First-principles data

HSE06 on r²SCAN geometries predicts that an In atom (neighbours O at 2.06, 2.08, 2.15 and 2.27 Å; nearest metal Ga at 3.08 Å; 1.99 Å from the defect) with the most spin in its sphere at an O vacancy (charge +1; the missing O was bonded to 2 In, 1 Ga and 1 Zn; nearest metals In at 2.0 Å, Zn at 2.2 Å, Ga at 2.3 Å, In at 2.8 Å and Zn at 3.2 Å) in InGaZnO4 in the amorphous phase (remark: a learned potential made the glass; it may ionize in a larger cell; this form is never the stable one in HSE06) has a net s spin on the atom (in its PAW sphere) of 0.119 electrons, a net p spin on the atom (in its PAW sphere) of 0.068 electrons and a net d spin on the atom (in its PAW sphere) of 0.007 electrons. DFT (r2SCAN) gives a Ga atom (neighbours O at 1.82, 1.82 and 1.90 Å; H at 1.98 Å; nearest metal Ga at 2.73 Å; 1.61 Å from the defect) at an O vacancy holding one H (charge 0; as H on metal; the missing O was bonded to 3 Ga and 1 Zn; nearest metals Ga at 1.6 Å, Ga at 1.9 Å, Ga at 2.3 Å, Zn at 2.7 Å and Ga at 3.4 Å) in a-GaZnO (Ga:Zn = 5:1) (remark: a learned potential made the glass; this form is never the stable one in HSE06) a net s spin on the atom (in its PAW sphere) of 0.026 electrons, a net p spin on the atom (in its PAW sphere) of 0.044 electrons and a net d spin on the atom (in its PAW sphere) of 0.019 electrons.